Computed values

HgAl2 intermetallic (Fm-3m, No. 225), using the AuAl2 cell parameters | DFT-HSE06 (remark: without LO-TO splitting) | highest phonon wavenumber at q = 0 (without LO–TO splitting) 285 cm-1
YTiC (yttrium titanium carbide) (P4/nmm, No. 129) | TM | average DOS within approximately ±0.2 eV of the Fermi level 0.809 states/eV per atom
Hg3SbI3 (Pm, No. 6) | mTASK | m_h* (harmonic average over directions) 0.114 m_e
AlAsSiSe (P3m1, No. 156) | optB88-vdW (remark: doubtful) | average electron effective mass 0.45 m_e